CaCu2Si (P21/c, monoclinic) by r²SCAN -> energy of formation -0.31 eV per atom
Ga2Al4O9 (C2/m, monoclinic) by r²SCAN -> energy of formation -2.89 eV per atom
TlBaVO4 (Pnma, orthorhombic) by r²SCAN+rVV10 -> energy of formation -2.63 eV per atom
Ca8Y7Bi8ZrSe32 (C2/m, monoclinic) by r²SCAN -> energy of formation -1.54 eV per atom
YNi27Si26 (Pm-3m, cubic) by r²SCAN -> energy of formation -0.23 eV per atom
anti-La2O3-type Mg3N2 by r²SCAN -> energy of formation -0.79 eV per atom [expt.: Mg3N2 (Ia-3): formation enthalpy -461.2 kJ/mol, or -0.956 eV/atom (298 K)]
La3AlC (Pm-3m, cubic) by r²SCAN+rVV10 -> energy of formation -0.28 eV per atom
MgSiO3 post-perovskite (Cmcm) by r²SCAN -> energy of formation -2.83 eV per atom [expt.: MgSiO3 (phase not stated): formation enthalpy -370.2 kcal/mol, or -3.211 eV/atom (298 K)]
YTa7O19 (P-6c2, hexagonal) by HSE -> energy of formation -3.04 eV per atom
Th2SnN2 (I4/mmm, tetragonal) by r²SCAN -> energy of formation -1.54 eV per atom
InTe2Se (P21/c, monoclinic) by r²SCAN+rVV10 -> energy of formation -0.29 eV per atom
Y2InAl2 (Cmmm, orthorhombic) by r²SCAN+rVV10 -> energy of formation -0.58 eV per atom
ZrOsAs (F-43m, cubic) by r²SCAN -> energy of formation -0.43 eV per atom
AgCuCdGeSe4 (I-4, tetragonal) by r²SCAN+rVV10 -> energy of formation -0.38 eV per atom
MnCoB3 (Cmcm, orthorhombic) by r²SCAN -> energy of formation -0.29 eV per atom
Zn2AuAlS4 (I-42m, tetragonal) by r²SCAN -> energy of formation -0.85 eV per atom
Sr2NBr (R-3m, rhombohedral) by r²SCAN+rVV10 -> energy of formation -1.56 eV per atom
Nd2Mo3O12 (C2/c) by r²SCAN -> energy of formation -2.71 eV per atom
NdIrIn2 (Cmcm, orthorhombic) by r²SCAN -> energy of formation -0.66 eV per atom
Y2I3 (C2/m, monoclinic) by vdW-DF3-opt2 -> energy of formation -1.14 eV per atom
Zr3PtC (Cmcm, orthorhombic) by HSE -> energy of formation -0.97 eV per atom
NaZnP (P4/nmm, tetragonal) by r²SCAN -> energy of formation -0.53 eV per atom
Hf2RuOs (Fm-3m, cubic) by r²SCAN+rVV10 -> energy of formation -0.82 eV per atom
ordered ZnSnSb1.5P0.5 (C2, monoclinic) by r²SCAN -> energy of formation -0.13 eV per atom